compound; space group; system; theory; average nearest-neighbor outward relaxation at the defect site [Å]; maximum host-atom displacement [Å]
LaFeAl11; #2; neutral La_Al defect (next to 8 Al and 1 Fe), periodic cell with 26 atoms; DFT (r2SCAN); 0.208; 0.814